First-principles data

At the r2SCAN on HSE06 geometries level, Cl on O's site next to interstitial O in α-Al2O3 (R-3c) (charge 0, spin 1/2, about C1 symmetry) (remark: this charge is never the stable one) shows a N↑ − N↓ summed over all Al atoms of -0.01 electrons, a N↑ − N↓ summed over all Cl atoms of 0.00 electrons and a N↑ − N↓ summed over all O atoms of 1.02 electrons. At the hybrid DFT (HSE06) level, a Zn dopant on an Al site next to a Li dopant on an Al site in wurtzite aluminium nitride (P6_3mc) (charge q = -1, electron spin 1, symmetry ≈ Cs) shows a N↑ − N↓ summed over all Al atoms of 0.00 electrons, a N↑ − N↓ summed over all Li atoms of 0.07 electrons, a N↑ − N↓ summed over all N atoms of 1.91 electrons and a N↑ − N↓ summed over all Zn atoms of 0.02 electrons.